First-principles data

Crystal, System, Theory, Remark, Change from the bulk in the spacing between cation layers 7 and 8 (counted from the face with the higher vacuum level) [%]
unsupported (011) nanosheet comprising 8 cationic layers of m-Hf0.5Zr0.5O2 (P21/c), "Hf/Zr alternating plane by plane, after adsorption of 2 H2O per side per 38 Å² cell", r2SCAN+rVV10, not checked against measurements; sensitive to the arrangement of H, 1.0